When triclinic NaGaCl3Br (P1, #1) is calculated with r2SCAN, the V/N is 30 A^3/atom.

When rhombohedral rubidium niobate (RbNbO3) (R3m, #160) (cell parameters taken from KNbO3) is calculated with MACE-MPA-0 (machine-learned potential), the elastic constant C44 is 32.80 GPa, the ν_VRH is 0.352, the longitudinal acoustic velocity (polycrystalline average) is 5.540 km/s, the polycrystalline transverse sound velocity is 2.645 km/s and the Debye characteristic temperature from elastic data is 370.0 K.

When monoclinic BeCdHgSe3 (Cm, #8) is calculated with MACE-MPA-0 (machine-learned potential), the V/N is 25 A^3/atom.

When trigonal Au4Ga3Bi3 (P3m1, #156) (cell parameters taken from Au4Ga3Sb3) is calculated with WC, the density of electronic states g(E) within roughly 0.2 eV on either side of the Fermi level is 0.367 states/eV per atom.